DFT results

r2SCAN run on RbLiZnF6 (P312) (remark: doubtful: a missing or small moment may come from starting with too little spin, or none) finished: wavenumber of the lowest-lying optical phonon at the Brillouin zone centre (negative if imaginary) = 63.53 1/cm
HSE06 run on T′-La2CuO4, biaxially strained by +3% in the (110) plane finished: wavenumber of the lowest-lying optical phonon at the Brillouin zone centre (negative if imaginary) = 96.53 1/cm
PBEsol run on Ac2SeSBr2 (P-4m2), biaxially strained by +1% in the (001) plane finished: wavenumber of the lowest-lying optical phonon at the Brillouin zone centre (negative if imaginary) = 53.29 1/cm, average ε∞ = 5.179, orientationally averaged refractive index in the long-wavelength limit = 2.276, optical birefringence (extraordinary minus ordinary) = -0.120
rVV10 run on 2H-WTe2 (P63/mmc) finished: wavenumber of the lowest-lying optical phonon at the Brillouin zone centre (negative if imaginary) = 20.94 1/cm